Simulation summary

CdSnO2 (space group P4mm, #99) by LDA -> formation energy per atom -1.29 eV atom⁻¹
GdCr2Cu4Ge6 (space group Cmm2) by PBE+U -> formation energy per atom -0.09 eV atom⁻¹